## substrate-free ultrathin film of anatase-type TiO2 (parent space group I41/amd, (101) orientation, 6 cation layers), 2×1 cell, bare, doped with 1 Zn for Ti and 1 O vacancy per 39 Å² cell, dopants in the outermost cation layer
LDA on r2SCAN+rVV10 geometries results
remark: the same calculation in r2SCAN+rVV10 missed its lab check
segregation energy from the film's middle (negative if favorable): -1.168 eV per Zn